First-principles data

interstitial H in amorphous InGaZnO4 (cooled at 270 K/ps), 168-atom sample no. 5 by r2SCAN meta-GGA (remark: a learned potential made the glass; the activation energy is too high, to judge by measurements) => long-range migration barrier from the deepest site (charge +1) 1.09 eV